When Zr5Al2C3 in R-3m is calculated with r2SCAN meta-GGA, the calculated band gap is 0.00 eV.
We ran HSE06 hybrid DFT on O8Si3Sn in P3_221 and found that its calculated smallest direct gap is 5.66 eV, its crystal density is 3.21 g/cm³ and its energy relative to competing phases is 103 meV atom⁻¹.
When AgCu2PS4 in Pmn21 is calculated with HSE06 hybrid DFT, the HSE06 maximum zone-center phonon frequency without the non-analytical term correction is 534 cm^-1, the maximum IR mode intensity calculated with HSE06 is 510 km/mol per formula unit, the total IR intensity per unit volume (HSE06) is 11.73 km/mol per Å³, the strongest IR line intensity normalized to the sum of all IR intensities, calculated with HSE06 is 29 % and the HSE06 frequency of the most intense IR mode is 518 cm^-1.
We ran a learned potential, harmonic, on a structure that the potential relaxed and DFT didn't on As2Ni7Sb in P6_3cm (element: Sb) and found that its lowest zone-center optical phonon frequency (MLIP, imaginary shown as negative) is 34 cm^-1, its ML-potential frequency of the top Gamma-point phonon excluding the LO shift is 313 cm^-1, its lowest cell-doubling zone-boundary phonon frequency (MLIP, imaginary modes shown as negative) is 24 cm^-1, its largest imaginary phonon frequency from a machine-learning potential (given as negative, 0 if none) is 0 cm^-1, its upper limit of the phonon spectrum predicted by an ML potential is 314 cm^-1 and its ⟨ωph⟩ (ML potential) is 170 cm^-1.